aqueous equilibrium [Fe(CN)5(H2O)]²⁻ + CN⁻ ⇌ [Fe(CN)6]³⁻ + H2O, ligand, in any protonation state: cyanide / ωB97M-V/C-PCM//B3LYP-D4 with no outer waters (remark: the same calculation in ωB97M-V/SMD missed its lab check; a species' energy may be somewhat high, as it was relaxed in another filling of its open shell) / log10 of the binding constant at 25 °C: 10.3
splitting of Al(CH3)Cl2* into co-products AlCl2* and CH3* on the (321) face of molybdenum / r2SCAN+rVV10//rev-vdW-DF2 (remark: the same calculation in rev-vdW-DF2 missed its lab check) / activation barrier from the adsorbed reactant: 0.40 eV / energy of the transition state relative to the gas-phase reactant: -3.09 eV
OH-terminated α-cristobalite SiO2(101) with 4.9 single Si-OH groups per nm², band of the bend of OH bonded to Si (the lower in wavenumber of 2 such; 3 modes per cell) at the reacting site after the step O-H* + SiPh(OMe)3 → O-SiPh(OMe)2* + MeOH, cell area 1.6 nm² / r2SCAN+rVV10 (remark: not checked against measurements; the product may have lower forms) / infrared intensity (per cell, field normal to the surface): 110 km/mol
amorphous InGaZnO_x (In/Ga/Zn molar ratio 1/4/1), In atom (neighbours O at 2.02, 2.06, 2.08, 2.20 and 2.56 Å; nearest metal Ga at 3.33 Å), quenched, defect-free, sample ID 1 / r2SCAN ΔSCF (remark: not checked against measurements; a learned potential made the glass) / core-level In 3d binding-energy shift (relative to its element's mean in the defect-free film): 0.12 eV
gas-phase reaction TiCl3(NEtMe) → TiCl3(NHMe) + C2H4 / ωB97M-V//PBE0-D3(BJ) (remark: not checked against measurements) / activation enthalpy at 298 K (one step): 298.4 kJ/mol / Gibbs energy of activation at 298 K and 1 bar (one step): 296 kJ/mol / Gibbs energy of activation at 500 K and 1 bar (one step): 295 kJ/mol / Gibbs energy of activation at 700 K and 1 bar (one step): 293 kJ/mol
interstitial O in amorphous In-Ga-Zn oxide (In:Ga:Zn = 4:2:3), at a site where it rests at charge 0 as a peroxide ion, with O bonded to Zn at 1.91 Å, Zn at 2.05 Å, and O bonded to In at 2.13 Å, In at 2.28 Å, In at 2.52 Å / HSE06 (relaxed in HSE06) (remark: a learned potential made the glass; not checked against measurements, and a related check on crystals missed; one site in one model) / effective correlation energy U: -1.53 eV
amorphous InGaZnO_x (In/Ga/Zn molar ratio 2/1/2), O atom (bonded to 2 Ga and 1 Zn at 1.85 to 1.99 Å), quenched, defect-free, sample ID 3 / r2SCAN with semicore states (remark: such values missed their lab check; a learned potential made the glass) / quadrupole coupling C_Q of ¹⁷O: 3.80 MHz
atomic O adsorbed on amorphous Al2O3 with 7.2 OH per nm², coverage 0.90 per nm² / RPA@PBEsol//r2SCAN+rVV10 (remark: not checked against measurements; one small patch, and a learned potential made the glass; the surface is metastable, as it has a lower form; at best metastable, as a reacted form is lower in r2SCAN+rVV10; a bond of the surface opens) / adsorption energy (negative if bound): -1.49 eV
InGaZnO4 (indium gallium zinc oxide) (P2/m), missing In atom, Ga and Zn ordered in rows, charge -2, spin 1/2, on the In site with 6 O at a mean 2.19 Å, about Cs symmetry, nucleus: Zn with 5 O at 1.96 to 2.21 Å, 2.02 Å from the atom with the most spin / DD-PBE0 on HSE06 geometries / quadrupole coupling eQVzz/h of ⁶⁷Zn: -7.97 MHz / net spin on the atom (in its Voronoi cell): 0.006 electrons
polar orthorhombic ZrO2 (space group 29) with cation-site Sr at 3.12% and compensating O vacancies on 1.56% of the O sublattice, +1% biaxial strain relative to the polar phase's (001) plane, lowest-energy orientation for this phase, one Zr31SrO63 SQS cell / r2SCAN+rVV10 / effective coordination number of Sr: 6.3 / mean bond length of Sr: 2.448 Å / effective coordination number of Zr: 6.6 / mean bond length of Zr: 2.146 Å / effective coordination number of O: 3.3 / mean bond length of O: 2.147 Å
formation of cyclo[C(CH)CHCHCHCH]* and H* from cyclo[C(CH2)CHCHCHCH]* on the Ru(0001) facet / r2SCAN+rVV10//rev-vdW-DF2 (remark: the same calculation in rev-vdW-DF2 missed its lab check) / activation barrier from the adsorbed reactant: 0.68 eV / energy of the transition state relative to the gas-phase reactant: -3.57 eV
Cu (copper) (Fm-3m), large island of monatomic height on the (110) surface, no reconstruction, equilibrium shape at 0 K from the energies of steps running along [1-10], [1-12] and [001] / PBEsol (remark: the same calculation in r2SCAN+rVV10 missed its lab check; not converged with the slab's thickness or the k-mesh; sensitive to numerical error, as the lowest step costs so little) / ratio of the island's greatest width to its least: 26.66 / share of the island's perimeter (taken by the step along [1-10]): 96 % / share of the island's perimeter (taken by the step along [1-12]): 0.0 % / share of the island's perimeter (taken by the step along [001]): 4 %